Compound & Case & Functional & Remark & ¹¹⁵In NMR quadrupolar coupling parameter C_Q [MHz] \\
\hline
a-InZnO (In:Zn = 2:1) & In atom (bonded to 5 O; to 6 O without the defect; 3.42 Å from the defect) at an O vacancy (charge +2; the missing O was bonded to 3 In; nearest metals In at 2.1 Å, In at 2.5 Å, In at 2.8 Å, Zn at 3.0 Å and Zn at 3.3 Å) & LAK on r2SCAN geometries & such values missed their lab check, which had only other elements; a learned potential made the glass; includes a lasting rearrangement of the glass & 200 \\